DFT results

DFT-r2SCAN run on CsBiO3 in Pm-3m, cubic finished: volume = 16.3 A^3/atom
r²SCAN+U run on NiSnO3 in R3c, rhombohedral, temperature: 300 finished: r2SCAN+U BTE 4ph share of heat-carrying phonon scattering at room temperature = 2.5 %, r2SCAN+U BTE phonon MFP at 50% thermal conductivity accumulation at room temperature = 135.7 nm
DFT-r2SCAN run on Rb5AlO4 in P2_1/c, monoclinic finished: ρ = 3.95 g/cm3, E_compound − E_competing phases = -4 meV atom⁻¹, cohesive energy of the solid = 3.67 eV/atom
DFT-r2SCAN run on LuTaO4 in I4_1/a, tetragonal finished: ρ = 9.74 g/cm3, E_compound − E_competing phases = 15 meV atom⁻¹, cohesive energy of the solid = 7.41 eV/atom; vs expt.: LuTaO4 (phase not stated): density = 9.75 g/cm³